{"compound": "clean TiN(100) surface", "system": "Cl atom (in Cl3Ti; bonded to Ti, and to Ti of the surface; one of 3 alike) of the adsorbed product of the step TiCl4 → TiCl3* + Cl*, coverage 0.86 per nm²", "method": "r²SCAN on r²SCAN+rVV10 geometries", "remark": "not fully relaxed in its magnetic state; the product may have lower forms", "ground-state q_Bader(Cl) [e]": -0.67, "Bader atomic charge q(Cl) in the core-hole final state, hole charge counted [e]": -0.06, "gain in QTAIM electron population of the adsorbate due to the core hole (exaggerates the charge transfer)": 0.70, "range of initial-state Cl 2p3/2 core-level shifts among like atoms (max − min) [eV]": 0.17}
{"compound": "pristine monoclinic HfO2(-111)", "system": "Cl atom (bonded to 2 Hf of the surface) of the adsorbed product of the step SiCl4 → SiCl3* + Cl*, coverage 0.76 per nm²", "method": "r²SCAN on r²SCAN+rVV10 geometries", "remark": "the product may have lower forms", "ground-state q_Bader(Cl) [e]": -0.70, "Bader atomic charge q(Cl) in the core-hole final state, hole charge counted [e]": 0.02, "gain in QTAIM electron population of the adsorbate due to the core hole (exaggerates the charge transfer)": 0.24}